First-principles data

[HSE06@PBE] rhombohedral HfSi2N4 (No. 160), (11-20) biaxial strain, ε = -3%: calculated smallest valence-to-conduction band gap at the same k-point = 3.422 eV
[vdW-DF-C09] trigonal Tl2MoO6 (No. 162): me* = 0.36 m_e